First-principles data

crystal, space group, theory, result
Fe2Co4GaSi, #166, DFT-r2SCAN, maximum atomic magnetic moment μ_max 3.00 μB; magnetisation μ_0M 1.44 T; magnitude of the spin polarization at the Fermi level 100 %; energy gain of the FM state over the most stable alternative spin configuration 181 meV per magnetic atom
Sr2LuSbO6, #87, r²SCANh, E_form -2.95 eV atom⁻¹